First-principles data

| Crystal | Space group | Method | Electron effective mass m* [m_0] |
|---|---|---|---|
| iron dititanate (FeTi2O5) | C2/c | r2SCAN+U | 3.70 |
| RbKZn2As2 | P-3m1 | r2SCAN+rVV10 | 0.10 |
| C13H12ClNO3S | P-1 | r2SCAN+rVV10 | 15.00 |
| C12H8ClFN4O7 | P-1 | r2SCAN+rVV10 | 14.00 |
| HgBeTe2 | P-4m2 | r2SCAN+rVV10 | 0.25 |
| RhGeTe3 | R-3 | r2SCAN+rVV10 | 0.31 |
| Sr6Cr2RuO12 | P-1 | r2SCAN+U | 4.00 |
| CaAl2Te4 | Cccm | r2SCAN+rVV10 | 0.32 |
| C11H15N5O2 | P-1 | r2SCAN+rVV10 | 21.00 |
| RaPbSn | P3m1 | r²SCAN | 0.13 |
| Rb6CdBr8 | Fm-3m | r2SCAN+rVV10 | 0.52 |
| Bi5CuS8 | C2 | r²SCAN | 0.25 |
| PdAu2F8 | P2_1/c | r²SCAN | 5.10 |
| LaAg2PuO2Se2 | P4mm | r²SCAN | 2.70 |
| Ba2EuO3Br | P4/nmm | r²SCAN | 7.10 |
| KNOF2 | Pnma | r²SCAN | 7.60 |